Computed values

gas-phase dissociative electron attachment e⁻ + GaEt2Cl → GaEt2 + Cl⁻; CCSD(T)//ωB97X-D3(BJ) (remark: not checked against measurements); thermodynamic threshold energy at 0 K 1.22 eV